{"compound": "BO* + * → B* + O* on Co/Si-terminated CoSi(100), with * a surface site", "method": "optB88-vdW//rev-vdW-DF2", "remark": "not checked against measurements", "surface reaction energy ΔE, each adsorbate in its own cell [eV]": 1.38}
{"compound": "amorphous Al2O3 with 7.2 OH per nm²", "system": "tetrakis(dimethylamido)hafnium adsorbed on a full inhibitor layer of bis(dimethylamino)dimethylsilane (bound by SiMe2(NMe2)2 + H* → SiC4H12N* + C2H7N; 1.8 per nm²), 1.11 nm² cell", "method": "r2SCAN+rVV10", "remark": "one patch of a glass that a learned potential made; the slab has a lower form", "smallest separation between an H atom of the molecule and an Si atom of an inhibitor [angstrom]": 2.95, "vertical position of the precursor's Hf atom relative to the topmost non-hydrogen atom of the unperturbed layer, positive above [angstrom]": 3.0, "net QTAIM (Bader) charge of the adsorbed species [e]": 0.01}
{"compound": "ZnTe", "system": "interstitial Ru (Ru_i), chemical potentials referenced to the elemental phases", "method": "r2SCAN+rVV10 with HSE06 band edges", "remark": "a lower state may be missing; not checked against measurements", "defect formation enthalpy with the Fermi energy at midgap [eV]": 2.93, "thermodynamically stable charge state at EF = E_VBM + Eg/2 [e]": 0.00}
{"compound": "non-crystalline In–Ga–Zn oxide with [In]:[Ga]:[Zn] = 1:2:1", "system": "In atom (bonded to 5 O; to 6 O without the defect; 2.47 Å from the defect) at an O vacancy (charge +2; the missing O was bonded to 3 In; nearest metals In at 2.3 Å, In at 2.5 Å, In at 2.7 Å, Ga at 3.3 Å and Ga at 3.9 Å)", "method": "DFT-r2SCAN", "remark": "such values missed their lab check, which had only other elements; a learned potential made the glass", "QCC C_Q for In-115 [MHz]": -330, "electric-field-gradient (EFG) asymmetry η": 0.26}
{"compound": "polar orthorhombic (Pca21) Hf0.5Zr0.5O2 with Sc on 6.25% of the cation sites and compensating vacancies on 1.56% of the O sites", "system": "(001) film, in-plane biaxial strain +1%, a single quasi-random Hf15Zr15Sc2O63 configuration", "method": "DFT (LDA)", "remark": "not checked against measurements", "mean static dielectric constant at fixed strain": 23.4, "static dielectric constant perpendicular to the film plane at constant strain": 24.2, "tr(ε∞)/3": 5.28, "static dielectric constant along the long a axis at fixed strain": 20.6, "static dielectric tensor component ε22 at constant strain": 25.5, "static dielectric constant along the polar c axis at fixed strain": 24.2}
{"compound": "bare monoclinic HfO2(001)", "system": "ordered monolayer of the thiol C18H38S (R-SH → RS* + H*, R = octadecyl, H* on a surface anion)", "method": "BEEF-vdW on rev-vdW-DF2 geometries", "remark": "not checked against measurements; a small difference, which magnifies errors; at one density or more, includes a rearrangement of the surface", "reaction energy ΔEr per molecule inserted into the monolayer (from 2.53 to 3.79 molecules/nm², negative if downhill) [eV]": -1.9}
{"compound": "surface reaction CH3(ads) + O(ads) → CH2(ads) + OH(ads) on Ru(10-11)", "method": "RPBE//rev-vdW-DF2", "Ea relative to separately adsorbed reactants [eV]": 1.44}
{"compound": "Co", "space_group": "#194", "system": "cleavage fracture along a (0001) sheet of H_i defects, hydrogen sheet concentration 9.56/nm², equivalent to 1 in every 2 primitive planar cells, neutral supercell, split at an interlayer distance of 1.98 Å", "method": "r2SCAN on rescaled PBEsol geometries", "remark": "not checked against measurements", "ideal work of separation to form two relaxed surfaces [J/m^2]": 3.40}
{"compound": "elementary step Co(CO)2* → Co(CO)* + CO* on CoSi2(110) with mixed Co/Si termination", "method": "harmonic transition-state theory on optB88-vdW//rev-vdW-DF2", "remark": "the same calculation in rev-vdW-DF2 missed its lab check on barriers; no saddle was found on the path", "log₁₀ of the forward rate constant kf (s⁻¹) at 200 °C": 11.1, "log₁₀ of the forward rate constant kf (s⁻¹) at 300 °C": 11.6, "log₁₀ of the forward rate constant kf (s⁻¹) at 400 °C": 11.9, "log10 of the reverse reaction rate per site in s⁻¹ at unit coverages and 300 °C": 0.7}
{"compound": "non-crystalline In–Ga–Zn oxide with [In]:[Ga]:[Zn] = 3:1:1", "system": "In atom (bonded to 6 O; to 5 O without the defect; 2.98 Å from the defect) at interstitial H (charge -1; as a hydroxyl; nearest metals Zn at 2.5 Å, Ga at 2.5 Å, Zn at 2.5 Å, In at 2.6 Å and In at 2.8 Å)", "method": "LAK on r2SCAN geometries", "remark": "such values missed their lab check, which had only other elements; a learned potential made the glass; it may ionize in a larger cell; metals trap two of the electrons, and in HSE06 such forms are almost never as stable as charge +1; includes a lasting rearrangement of the glass", "QCC C_Q for In-115 [MHz]": -251}
{"compound": "molybdenite (MoS2)", "space_group": "#194", "system": "Co at the Mo position (Co_Mo)", "method": "DD-RSH-CAM", "remark": "this method missed its lab check", "maximum stable charge state [e]": 0.00, "lowest thermodynamically stable charge state [e]": -2}
{"compound": "TiN(111), with a full layer of O in the places of the next N, and H on one O in three", "system": "B atom (bonded to 3 F, and to O of the surface) of intact adsorbed BF3, coverage 1.08 per nm²", "method": "RPBE ΔSCF on r2SCAN+rVV10 geometries", "remark": "its lab check passed, but had no case like this; an idealized termination", "EB(B 1s) (EF = 0, calibrated to one experimental line) [eV]": 194.18}